Simulation summary

With r²SCAN, we obtain for Ba₂HfSnO₆ [Fm-3m, cubic] an averaged LO-phonon energy ELO of 63 meV.

With r2SCAN+SOC, we obtain for holes in the valence band of zinc molybdate [C2/c, monoclinic] a Seebeck coefficient at 600 K and a carrier concentration of 1e+18 cm⁻³ of 772 μV/K, a Seebeck coefficient at 600 K and a carrier concentration of 1e+19 cm⁻³ of 574 μV/K, a Seebeck coefficient at 600 K and a carrier concentration of 1e+20 cm⁻³ of 377 μV/K and a Seebeck coefficient at 600 K and a carrier concentration of 1e+21 cm⁻³ of 197 μV/K.

With r²SCAN, we obtain for LaYRu₄P₄ [P4/mmm, tetragonal] a mean onsite force constant of the lanthanum atoms of 74 N/m, a mean onsite force constant of the yttrium atoms of 102 N/m, a mean onsite force constant of the ruthenium atoms of 271 N/m and a mean onsite force constant of the phosphorus atoms of 198 N/m.

With r2SCAN+rVV10, we obtain for KTlO [C2/m, monoclinic] (300 K) an a-axis phonon thermal conductivity κph of 1.5 W/(m K), a lattice thermal conductivity along the b axis of 3.6 W/(m K) and a κL along c of 2.1 W/(m K).